Computed values

## NbSe3 [P21/m]
r2SCAN+rVV10 results
mean Bader charge (Nb): 1.66 e
mean Bader charge (Se): -0.55 e

## Rb3YNp2Te6 [C2/m]
HSE06 hybrid DFT results
theoretical least direct gap: 1.90 eV

## Ba3PbCl8 [I4/mmm]
r2SCAN + SOC results
valence spin splitting: 0.00 meV
valence spin splitting coefficient α: 0.00 eV Å
conduction spin splitting: 0.00 meV
conduction spin splitting coefficient α: 0.00 eV Å

## Cs4RuO5 [C2]
r2SCAN meta-GGA results
electrons per atom (filled shells, Cs 5p): 5.9
band centre from the valence band top (filled shells, Cs 5p): -8.78 eV
electrons per atom (filled shells, Ru 4d): 5.4
band centre from the valence band top (filled shells, Ru 4d): -5.01 eV
electrons per atom (filled shells, O 2p): 5.0
band centre from the valence band top (filled shells, O 2p): -2.77 eV

## Pd4Al3Si [R3]
r2SCAN meta-GGA results
plasma frequency: 4.55 eV
rms Fermi velocity: 7.61 ×10⁵ m/s
resistivity times mean free path: 18.9 ×10⁻¹⁶ Ω m²
lowest plasma frequency: 4.51 eV
highest plasma frequency: 4.63 eV
resistivity times mean free path along best axis: 18.3 ×10⁻¹⁶ Ω m²

## KIr(HF2)F4 [P1]
r2SCAN shifted to the HSE06 gap results
refractive index at long wavelengths: 1.54
electronic permittivity: 2.38
refractive index at 589 nm: 1.57
birefringence at long wavelengths: 0.112
birefringence at 589 nm: 0.121
onset of direct absorption at 1 per μm: 2.50 eV

## K3LiNp2S6 [C2/m]
r2SCAN+rVV10 results
electron effective mass: 11.00 m_e

## FrNa5As2 [Immm]
r2SCAN shifted to the HSE06 gap + SOC results
theoretical onset above band gap: 0.15 eV
onset of direct absorption at 10 per μm: 1.71 eV
direct absorption at 589 nm: 20 per μm
efficiency of an ideal solar cell 0.5 μm thick by direct absorption: 4.7 %

## Hf2VFe3 [R-3m]
r2SCAN meta-GGA results
resistivity times mean free path along worst axis: 12.0 ×10⁻¹⁶ Ω m²
spin polarisation of current: 4 %

## TaMnCoRu [F-43m]
r2SCAN meta-GGA results
site moments (Ta): -0.16 μB
site moments (Mn): 3.71 μB
site moments (Co): 1.34 μB
site moments (Ru): 0.36 μB

## SrIrSbO6 [P-31c], 121Sb Mössbauer parameters
r2SCAN meta-GGA results
isomer shift against InSb (Sb): 6.44 mm/s
quadrupole coupling (Sb): -2.61 mm/s
field gradient Vzz (Sb): 5.95 ×10²¹ V/m²
field gradient's asymmetry (Sb): 0.00

## Ca2Ag2Au3 [C2/m]
r2SCAN meta-GGA results
nearest neighbours (Ag–Ag): 2.79 Å
nearest neighbours (Ag–Au): 2.80 Å
nearest neighbours (Au–Au): 2.87 Å
nearest neighbours (Ca–Au): 3.00 Å